DFT results

r²SCAN+D4 gives Y2Te3 in R-3m a formation energy per atom of -1.62 eV/atom.
r²SCANh gives Cd2Hg4Hf6Sc15B36 in C2/m, monoclinic a formation energy per atom of -0.86 eV/atom.
DFT-r2SCAN gives AlGa7Ca4O16 in Pm, monoclinic a formation energy per atom of -2.55 eV/atom.
DFT-PBEsol gives KCuSi4O9 in C2/m a formation energy per atom of -2.49 eV/atom.
DFT-r2SCAN gives Nb4VTe4 in I4/m a formation energy per atom of -0.46 eV/atom.
DFT-r2SCAN predicts that BaNaTeF in P4/nmm, tetragonal has a formation energy per atom of -2.52 eV/atom.
DFT-PBEsol gives Sn9Au8OsMg7Y2 in Imm2, orthorhombic a formation energy per atom of -0.47 eV/atom.
DFT-r2SCAN predicts that InZn5Te6 in R3m, rhombohedral has a formation energy per atom of -0.52 eV/atom.